Formula	System	Theory	Remark	Result
Cl-capped silicon (100)-(2×1) surface, one Cl on each atom of the dimers	reaction MoOCl4 → MoOCl4 (which only trades Cl with the surface, and is left with no bond to it), 1.18 nm² cell, gas at 10 Pa	transition-state theory on HSE06-D3(BJ)//r2SCAN+rVV10	r2SCAN+rVV10 missed its lab check on sticking probabilities; a product has no bond to the surface, and might desorb; the product can fall back, so it assumes a further step that takes 1 s; the saddle covers only part of the step	log10 of the net rate per site in s⁻¹ at 150 °C, ignoring competing reactions -9.0; log10 of the net rate per site in s⁻¹ at 250 °C, ignoring competing reactions -9.6; log10 of the net rate per site in s⁻¹ at 350 °C, ignoring competing reactions -10.1; log10 of the net rate per site in s⁻¹ at 450 °C, ignoring competing reactions -10.4
amorphous HfO2 surface with an OH density of 6.7 nm⁻²	reaction O-H* + Hf(OiPr)4 → O-Hf(OiPr)3* + iPrOH (Hf(OiPr)4 = tetraisopropoxohafnium) at a full inhibitor layer of bis(dimethylamino)dimethylsilane (bound by SiMe2(NMe2)2 + H* → SiC4H12N* + C2H7N; 1.7 per nm²), 1.19 nm² cell, gas at 10 Pa	transition-state theory on r2SCAN+rVV10	not checked against measurements; a surface atom is drawn up, over an unknown barrier; crowded by its periodic images; from a constrained structure, not a true saddle; one patch of a glass that a learned potential made; the top may be a constrained point on the way into the layer; with estimated vibrations	log10 of the net rate per site in s⁻¹ at 150 °C, ignoring competing reactions -9.2; log10 of the net rate per site in s⁻¹ at 250 °C, ignoring competing reactions -8.4; log10 of the net rate per site in s⁻¹ at 350 °C, ignoring competing reactions -7.8
clean TiN(100)	Mo(CO)6 adsorbed on a full inhibitor layer of ethanethiol (bound by EtSH → C2H5S* + ½ H2; 5.0 per nm²), less one molecule per cell,, 1.78 nm² cell	r2SCAN+rVV10	-	closest O···Ti contact, O of the molecule to Ti of the surface 2.30 Å; h(Mo) of the precursor above the uppermost heavy atom of the unperturbed layer 0.0 Å; net Bader charge on the adsorbed molecule -0.19 e
bare Mo(110)	reaction Mo(PhEt)2 → C16H19Mo* + H* (by C-H scission; Mo(PhEt)2 = bis(ethylbenzene)molybdenum) at a full inhibitor layer of butylphosphonic acid (bound by BuPO3H2 → PC4H10O3* + ½ H2; 5.9 per nm²), less one molecule per cell,, 1.54 nm² cell, gas at 10 Pa	transition-state theory on optB88-vdW//r2SCAN+rVV10	not checked against measurements; a structure isn't fully relaxed; from a constrained structure, not a true saddle; the reference layer relaxed to a lower form; with estimated vibrations	log10(k/s⁻¹) from the adsorbed state at 250 °C -34.4